| Formula | Space group | System | Functional | Remark | Result |
|---|---|---|---|---|---|
| BaNiCo3O8 | R-3m | - | DFT-r2SCAN | - | site-projected magnetic moment of Ni -0.11 Bohr magnetons; site-projected magnetic moment of Co 0.27 Bohr magnetons |
| rutile hafnium dioxide | - | Hf interstitial, in the growth that favours it most | r²SCAN with HSE06 band edges | - | formation energy (charge -2, Fermi level at VBM) 14.98 eV; formation energy (charge -3, Fermi level at VBM) 20.16 eV; formation energy (charge -4, Fermi level at VBM) 25.34 eV |
| potassium hexahydroxyplumbate (K₂Pb(OH)₆) | R3̄ | (112̄0)-oriented surface, outermost layer half a layer of H, subsurface O, half a layer of H and O, from the bulk band edges | DFT-HSE06 | - | conduction band minimum below the vacuum level 3.7 eV |
| Al1 Ge6 Nd2 | C2/m | (001)-oriented surface, outermost layer 4 Ge, subsurface Al | DFT-r2SCAN | - | work function φ 4.9 eV |
| InGaZnO4 | P2/m | Zn on Ga's site next to interstitial H, an ordered alloy | DFT-HSE06 | - | pair binding energy for p-type limit, E_F = E_v (isolated defects minus complex) 0.07 eV; pair binding energy for E_F = E_v + E_g/2 (isolated defects minus complex) 0.61 eV; pair binding energy for n-type limit, E_F = E_c (isolated defects minus complex) 0.61 eV; pair binding energy for neutral pair from neutral constituents (isolated defects minus complex) 2.99 eV |
| Bi₁₂Ti₀.₆₆₇Sn₀.₃₃₃O₂₀ | I23 | random solid solution | DFT-r2SCAN | - | ΔH_mix 0.0 meV/atom; regular solution parameter Ω 0.003 eV per shared site; mass density 8.99 g cm⁻³; V/V_Vegard − 1 0.0 % |
| silver pyrotungstate (Ag₂W₂O₇) | P1̄ | N dopant on an O site, site 2i at 0.11 0.14 1.0 | r²SCAN with HSE06 band edges | - | unpaired electron count at charge 0 1; unpaired electron count at charge -1 0.00 |
| CoCu3Al4 | P4/mmm | (001) surface, ending in half a plane of Cu over Al, Cu, Al and Co | DFT-r2SCAN | - | Cu surface-atom displacement along the outward normal, referenced to the slab center -0.27 Å |
| C2 N1 V6 | P3̄1m | (0001)-oriented surface, outermost layer half a layer of N, subsurface 3 V | DFT-r2SCAN | - | tensile surface stress τ averaged over in-plane directions 1.0 N/m |
| HfSiO4 | I41/amd | (110) surface, ending in 2 O over HfSi | DFT-r2SCAN | - | E_surf 1.5 J m⁻² |
| zinc hexafluoroantimonate (ZnSb₂F₁₂) | P1̄ | (001)-oriented surface, outermost layer F, subsurface F, F and Sb | r²SCAN+rVV10 | - | E_cleav 18.7 meV Å⁻²; tensile surface stress τ averaged over in-plane directions 0.0 N/m |
| ordered Sc₂Se₀.₅S₂.₅ | C2/m | H interstitial | r²SCAN with HSE06 band edges | - | (+/0) level relative to the valence band maximum 0.97 eV; donor ionization energy (+/0) 0.02 eV |
| Bi1 O8 P2 Y1 | I4̄m2 | Bi interstitial | DD-RSH-CAM | further charges may be stable | (−/2−) level relative to the valence band maximum 5.89 eV; (−/2−) level's depth below the conduction band minimum 1.76 eV; (2−/3−) level relative to the valence band maximum 5.91 eV; (2−/3−) level's depth below the conduction band minimum 1.74 eV |
| As1 Cs3 Se4 | Pnma | (001)-oriented surface, outermost layer Se, subsurface 2 Cs, from the bulk band edges | DFT-HSE06 | - | conduction band minimum below the vacuum level 2.2 eV |
| rutile (titania) | - | Ga dopant on a Ti site next to a Mg dopant on a Ti site | DFT-r2SCAN | sensitive to the host's soft mode | pair binding energy for Ga_Ti[−] + Mg_Ti[2−] → (Ga_Ti-Mg_Ti)[3−] (isolated defects minus complex) 0.04 eV |
| Fe3 Mn5 | Cmmm | (110)-oriented surface, outermost layer Mn, subsurface Fe | DFT-r2SCAN | - | work function φ 3.7 eV |
| 4H-carborundum | - | Al dopant on a Si site next to a F interstitial | DFT-HSE06 | - | net spin magnetic moment m_s at defect charge 0 0 Bohr magnetons; net spin magnetic moment m_s at defect charge -2 0 Bohr magnetons |
| Ba3SnP3 | P21/c | C on P's site, site 4e at 0.17 0.13 0.43, in the growth that favours it most | r²SCAN+rVV10 with HSE06 band edges | - | formation energy (charge +1, Fermi level at VBM) 3.48 eV; formation energy (charge 0, Fermi level at VBM) 3.60 eV; formation energy (charge -1, Fermi level at VBM) 3.93 eV |
| ordered CdTe₀.₂S₀.₈ | I4̄m2 | vacant Te site | r²SCAN+rVV10 with HSE06 band edges | - | (2+/0) level relative to the valence band maximum 0.62 eV; (2+/0) level's depth below the conduction band minimum 0.76 eV |
| α-aluminium oxide | - | La dopant on an Al site | DFT-r2SCAN | - | (2+/+) level relative to the valence band maximum -0.15 eV; (+/0) level relative to the valence band maximum 0.30 eV |
| diamond (carbon) | - | substitutional Si dopant next to a substitutional Sn dopant | DFT-HSE06 | shallow levels aren't counted | maximum stable defect charge q 2 e |
| C₁₈H₁₀FeN₆Pd | Pnnm | - | r²SCAN+rVV10 | - | V/N 12 A^3/atom |
| P4 Pr3 Rb3 S16 | P1̄ | vacant Pr site, site 2i at 0.25 0.47 1.0 | r²SCAN+rVV10 with HSE06 band edges | further charges may be stable; 4f levels left out | (2−/3−) level relative to the valence band maximum 1.91 eV; (2−/3−) level's depth below the conduction band minimum 1.36 eV |
| 2H-zinc(II) selenide | - | small electron polaron | DFT-r2SCAN | no self-trapped carrier was found | polaron self-trapping energy 0.00 eV |